Simulation summary

We ran r2SCAN+SOC on trigonal AlAuNiZr(10-10) (P-3m1, #164) (7.4 Å thick film) and found that its density of states N(E) averaged over approximately EF ± 0.2 eV is 0.677 states/eV per atom.
We ran r2SCAN on kotulskite (PdTe) (P63/mmc) and found that its density of states N(E) averaged over approximately EF ± 0.2 eV is 0.517 states/eV per atom and its average Fermi velocity is 5.780 10⁵ m/s.